Simulation summary

compound; symmetry; system; method; mean bond length d_Be–P from the defect Be to its 3 nearest P atoms (64-atom host supercell, 1×1×1 k-mesh) [Å]
zinc-blende InP; F-43m; Be on In's site next to Se on P's site, charge 0, C3v symmetry; RPBE at r2SCAN's lattice; 2.215